Formula; Symmetry; Case; Functional; Remark; Formation energy [eV]
W₄NbTiN₆; Pmm2, No. 25; neutral point defect Vac_Ti, 48-atom cell, chemical potentials of the pure elements; PET-MAD-S 1.6 (machine-learned potential); -; 1.7
La₄GePTe₂; P2/m, No. 10; neutral point defect Te_P, 32-atom cell, chemical potentials of the pure elements; r²SCAN+SOC; doubtful: it includes the strain energy of another functional's geometry; 0.0
AuSrSi; P3m1, No. 156; neutral point defect Vac_Au, 54-atom cell, chemical potentials of the pure elements; optB88-vdW; doubtful: it includes the strain energy of another functional's geometry; 2.2
Ba5Ga5Sn; P-6m2; neutral Ba interstitial, 33-atom cell, from the pure elements; SevenNet-l3i5 (machine-learned potential); -; 2.3
Al2TaNbO8; Cm; neutral O vacancy (site 7 of 8), 36-atom cell, from the pure elements; DFT (r2SCAN); -; 7.0
ordered Hf₀.₂₅Ti₀.₇₅Si; Pmc2₁, No. 26; neutral point defect Vac_Ti (site 1 of 2), 32-atom cell, chemical potentials of the pure elements; DFT-PBEsol; -; 3.6
ordered LaZn₂Sn₀.₅Ge₁.₅; P4̄m2, No. 115; neutral point defect Vac_Ge (5-fold site), 30-atom cell, chemical potentials of the pure elements; MS0; doubtful: it includes the strain energy of another functional's geometry; 0.2
Ga₂Ag₃Ca; P6/mmm, No. 191; neutral point defect Ga_Ag, 36-atom cell, chemical potentials of the pure elements; DFT (r2SCAN); -; 0.0
ZnCdBeTe₃; P3m1, No. 156; neutral point defect Cd_Zn, 24-atom cell, chemical potentials of the pure elements; vdW-DF3-opt2; doubtful: it includes the strain energy of another functional's geometry; 0.2
MgMn2P2O8F2; P1; neutral F vacancy (next to 1 Mg and 1 Mn), 30-atom cell, from the pure elements; hybrid DFT (HSE06); -; 3.8
ordered W₀.₂₅Mo₀.₇₅Se₁.₂₅Te₀.₇₅; Pm, No. 6; neutral point defect W_Te (site 3 of 3), 24-atom cell, chemical potentials of the pure elements; DFT (r2SCAN); doubtful: it includes the strain energy of another functional's geometry; 5.0
TiCoSn; P63/mmc; neutral Ti-on-Co antisite, 36-atom cell, from the pure elements; DFT-PBEsol; doubtful; 0.5
IrCs₂FCl₅; I4mm, No. 107; neutral point defect Vac_Cl (site 1 of 2), 36-atom cell, chemical potentials of the pure elements; DFT (r2SCAN); -; 2.1
Ga₂InPtLa; P4/nmm, No. 129; neutral point defect Vac_La, 30-atom cell, chemical potentials of the pure elements; hybrid DFT (HSE06); doubtful: it includes the strain energy of another functional's geometry; 4.4
ScZn2; P63/mmc; neutral Sc-on-Zn antisite (12-fold site), 36-atom cell, Zn-rich; DFT-PBEsol; -; 1.9
SnPb₃Se₃Te; Amm2, No. 38; neutral point defect Vac_Pb (next to 5 Se and 1 Te), 32-atom cell, chemical potentials of the pure elements; MS0; doubtful: it includes the strain energy of another functional's geometry; 1.4
ordered W₀.₇₅Mo₀.₂₅S₁.₂₅Te₀.₇₅; Pm, No. 6; neutral point defect Vac_S (site 2 of 5), 24-atom cell, chemical potentials of the pure elements; PET-OMat-S (machine-learned potential); doubtful: it includes the strain energy of another functional's geometry; 3.1
ordered Cd₀.₇₅Zn₀.₂₅S; Amm2, No. 38; neutral point defect Vac_S (next to 2 Cd and 2 Zn), 32-atom cell, chemical potentials of the pure elements; DFT (r2SCAN); -; 3.3
BeB₂C₂; Pmmn, No. 59; neutral point defect Liᵢ, 40-atom cell, chemical potentials of the pure elements; DFT-PBEsol; -; -0.1
ordered Mg₀.₁₂₅Hg₀.₂₅Zn₀.₆₂₅S; P3m1, No. 156; neutral point defect Vac_S (site 8 of 8), 48-atom cell, chemical potentials of the pure elements; r²SCAN+D3(BJ)-ATM; -; 4.2
Au₂Pd₂V; I4/mmm, No. 139; neutral point defect Va_Pd, 25-atom cell, chemical potentials of the pure elements; MACE-MPA-0 (machine-learned potential); -; 1.9
FeNb₂B₂; P4/mbm, No. 127; neutral point defect Vac_B, 30-atom cell, chemical potentials of the pure elements; SCAN+rVV10; doubtful: it includes the strain energy of another functional's geometry; 2.9
GaCoLa₃S₇; P6₃, No. 173; neutral point defect Cuᵢ, 24-atom cell, chemical potentials of the pure elements; r²SCAN+rVV10; doubtful: it includes the strain energy of another functional's geometry; 0.3
K3ScTa2O9; P-3m1; neutral O vacancy (next to 1 Sc and 1 Ta), 30-atom cell, from the pure elements; hybrid DFT (HSE06); doubtful: it includes the strain energy of another functional's geometry; -2.0